First-principles data

Calculations on Ge on Si's site next to interstitial Si in diamond cubic Si (space group Fd-3m) (charge -1, spin 1/2, about Cs symmetry, nucleus: Si with 3 Si at 2.29 to 2.47 Å and 1 Ge at 2.50 Å, part of the defect, 2.5 Å from the atom with the most spin) with r2SCAN on HSE06 geometries (remark: probably depends on the cell's size; sensitive to the k-mesh) yield a net spin on the atom (in its Voronoi cell) of 0.120 electrons.
With PBEsol on HSE06 geometries, we obtain for iron substituting for silicon (Fe(Si)) in 4H-SiC (4H polytype, charge 0, spin 2, on the hexagonal site of Si, about Cs symmetry, nucleus: Si with 4 C at 1.86 to 1.89 Å, 3.09 Å from the atom with the most spin, the lower in isotropic coupling's size of 2 such) a net spin on the atom (in its Voronoi cell) of 0.028 electrons.
With DD-PBE0 on HSE06 geometries, we obtain for a tungsten interstitial (Wᵢ) in monoclinic HfO₂ (charge +3, spin 1/2, about C1 symmetry, nucleus: W with 7 O at 2.03 to 2.28 Å and 1 Hf at 2.52 Å, part of the defect and with the most spin) a net spin on the atom (in its Voronoi cell) of 0.615 electrons.